Computed values

interstitial O in non-crystalline Ga-Zn oxide of metal ratio Ga:Zn = 1:5, at a site where it rests at charge 0 as a peroxide ion, with O bonded to Ga at 1.94 Å, Zn at 2.05 Å, Zn at 2.23 Å, and O bonded to Zn at 1.97 Å, Zn at 2.14 Å; HSE06 (remark: a learned potential made the glass; not checked against measurements, and a related check on crystals missed; a single hole may be bound too weakly; one site in one model; a lower form of another sort isn't counted); U_eff -0.69 eV